Calculated properties

Compound	Space group	Theory	Remark	Formation energy [eV per atom]
orthorhombic Li2HgGeS2Te2	Fmm2, orthorhombic	WC	doubtful: it includes the strain energy of another functional's geometry	-0.55
tetragonal KPd2P2	I4/mmm, tetragonal	BEEF-vdW	-	-0.41
monoclinic Ag2AlInO4	C2/m, monoclinic	GGA-PBEsol	doubtful: it relaxed to a cell whose proportions differ from the given one's by over 8%	-1.53
monoclinic Nb3TeSe8	C2/m, monoclinic	r2SCAN+D3(BJ)	-	-0.65
cubic Co2Al3Si	Pn-3m, cubic	r2SCAN meta-GGA	-	-0.28
orthorhombic Ta3GaB3	Imm2, orthorhombic	GAM	doubtful: it relaxed to a cell whose proportions differ from the given one's by over 8%	-0.59
hexagonal CrAs2	P63/mmc, hexagonal	HSE06 hybrid DFT	-	0.31
orthorhombic CaAg3Au2	Imm2, orthorhombic	TPSS	doubtful: it includes the strain energy of another functional's geometry	-0.27
rhombohedral SnPb3S3Se	R3m, rhombohedral	r2SCAN meta-GGA	-	-0.61
trigonal Ti3S2Se4	P3m1, trigonal	DFT-LDA	doubtful: it includes the strain energy of another functional's geometry	-1.22
orthorhombic Mo3Ru	Immm, orthorhombic	optPBE-vdW	-	0.11
orthorhombic ordered Ta1.5Nb0.5Au3	Amm2, orthorhombic	PET-OMAD-S (machine-learned potential)	-	-0.13
CaLa2SnO6	R3	PBEsol+D3(BJ)	doubtful: it includes the strain energy of another functional's geometry	-3.03
Zr3NiIn2	P-3m1	GGA-PBEsol	-	-0.18
orthorhombic Ca3SnF2	Cmcm, orthorhombic	WC	-	-2.40
SrSn2S3	P-3m1	GGA-PBEsol	-	-0.99
cubic Ti6PdAg	Pm-3, cubic	r2SCAN meta-GGA	-	-0.16
tetragonal ScZn2Sb	I4/mmm, tetragonal	rev-vdW-DF2	doubtful: it includes the strain energy of another functional's geometry	-0.28
monoclinic Tl2SnMg2Te4	C2/m, monoclinic	GGA-PBEsol	-	-0.48
tetragonal FeCu5Pt2	I4/mmm, tetragonal	BEEF-vdW	not the ground state	-0.09
trigonal ScAl2F9	P-3m1, trigonal	SevenNet-l3i5 (machine-learned potential)	-	-3.73
trigonal AlGa3P3Sb	P3m1, trigonal	SCAN+rVV10	doubtful: it includes the strain energy of another functional's geometry	-0.37
trigonal KPbTlBr6	P312, trigonal	r2SCAN meta-GGA	-	-1.18
tetragonal ordered Hf0.5Zr1.5Pd	P4mm, tetragonal	vdW-DF-cx	-	-0.51